DFT results

Formula & Space group & Theory & Interband ε2 (0.5 eV) & Interband ε2 (0.75 eV) & Interband ε2 (1 eV) & Interband ε2 (1.25 eV) & Interband ε2 (1.5 eV) & Interband ε2 (2 eV) \\
\hline
RbNbSe3 & Cmc21 & r2SCAN+rVV10 & 0.63 & 0.85 & 5.7 & 7.5 & 4.6 & 10 \\